DFT results

[hybrid DFT (HSE06)] θ-Al2O3 (C2/m), F on O's site next to Mg on Al's site: pair binding energy (F_O⁺¹ + Mg_Al⁰ -> (F_O-Mg_Al)⁺¹, energy cost of separating the pair) = 0.55 eV, pair binding energy (F_O⁺¹ + Mg_Al⁻¹ -> (F_O-Mg_Al)⁰, energy cost of separating the pair) = 0.97 eV, pair binding energy (F_O⁻¹ + Mg_Al⁻¹ -> (F_O-Mg_Al)⁻², energy cost of separating the pair) = 0.28 eV
[r2SCAN+rVV10] Zn₄TeSe₃ (#160), self-trapped electron polaron (remark: no self-trapped carrier was found): self-trapping energy = 0.00 eV
[r2SCAN with HSE06 band edges] Ca3VN3 (Cmcm), V vacancy, in the growth that favours it most: defect formation energy of the +3 charge state for EF at the valence band edge = 3.83 eV, defect formation energy of the +2 charge state for EF at the valence band edge = 4.25 eV, defect formation energy of the 0 charge state for EF at the valence band edge = 5.84 eV, defect formation energy of the -1 charge state for EF at the valence band edge = 7.27 eV
[r2SCAN+rVV10] InGeTe (#166): formation energy = -0.3 eV atom⁻¹
[r2SCAN with HSE06 band edges] germanium(IV) sulfide (GeS₂) (#122), Cl_S: ZPL energy for hole capture by the 0 charge state = 2.10 eV, relaxation energy for hole capture in charge state 0 = 1.01 eV, mean phonon energy Eph for capture of a hole by the 0 charge state = 22 meV, lower bound on the Huang–Rhys factor S for hole capture in charge state 0 = 45.7, classical barrier ΔEb for non-radiative hole capture in the 0 charge state = 0.30 eV, vertical emission energy for radiative hole capture by the 0 state = 1.09 eV
[r2SCAN with HSE06 band edges] SrMg₂S₃ (#164), Cl_S, 1b site (0, 0, 0.5): charge-state transition level (0/+1) referenced to the VBM = 3.50 eV, charge-state transition level (0/+1) under the CBM = 0.03 eV
[r2SCAN+rVV10] La3TiSb5 (P63/mcm), neutral La vacancy, La-rich: defect formation energy (no ionic relaxation) = 4.54 eV, change in total magnetization = 0.0 Bohr magnetons
[DFT (r2SCAN)] AgScSnS₄(001) slab (#74), Sn₂S₄-terminated, with Ag beneath, from the bulk band edges: VBM depth below vacuum = 6.0 eV
[DFT (r2SCAN)] LaTa3O9 (C2/m), (001) surface, ending in La2O3 over 6 O, from the bulk band edges: CBM depth below vacuum = 1.8 eV
[DFT (r2SCAN)] ErRh₂Si₂(001) slab (#139), Er-terminated, with Si beneath and, on the other side, Si-terminated, with 2 Rh beneath: γ_avg = 1.72 J m⁻², mean tensile surface stress averaged over in-plane directions = -0.2 N/m
[DFT (r2SCAN)] PrAsSe (P4/nmm), (100) surface, ending in half a plane of PrAsSe over PrAsSe: work function φ = 3.9 eV
[DFT (r2SCAN)] BaTe₂O₆(010) slab (#63), Ba-terminated, with O and 4 O beneath: calculated Eg,surf = 2.52 eV